First-principles data

When La2PtGe (P21/m) is calculated with Eliashberg theory (on r2SCAN's linear response, with PBEsol's spin-orbit correction), the linear specific heat coefficient γ_el (r2SCAN, incl. any SOC correction) is 3.73 mJ/(mol K²), the anisotropic Eliashberg Tc with the r2SCAN functional (incl. SOC correction, if any) is 0.0 K, the electron-phonon coupling strength from r²SCAN with any correction for spin-orbit interaction is 0.28, the r2SCAN superconducting transition temperature from isotropic Eliashberg theory including any spin-orbit correction is 0.0 K, the λ × mean-squared phonon energy is 40.7 meV² and the ω_log (r2SCAN, with any SOC correction) is 10.2 meV.

We ran a photodiode's simulation (drift-diffusion, with HSE06's gap and AMSET on r2SCAN's bands) on CaAl2O4 (Fd-3m) and found that its bandwidth-efficiency product is 0.00 GHz and its QE at 355 nm is 0.00 %.